Simulation summary

Crystal; Space group; Case; Method; ΔE_sub [eV]
sulfur(VI) oxide; #14; hydrogen on the oxygen site (HO) (site 1 of 3), 1 out of 24; rVV10; 2.19